First-principles data

Calculations on La2N4SrTh [#42] with r²SCAN yield a mean Bader basin volume V_Bader of Sr of 17.2 Å3, a mean Bader basin volume V_Bader of La of 20.2 Å3, a mean Bader basin volume V_Bader of Th of 20.1 Å3 and a mean Bader basin volume V_Bader of N of 17.6 Å3.
With r2SCAN+rVV10, we obtain for AuCl6Rb3 [#14] a mean Bader basin volume V_Bader of Rb of 27.8 Å3, a mean Bader basin volume V_Bader of Au of 19.3 Å3 and a mean Bader basin volume V_Bader of Cl of 32.8 Å3.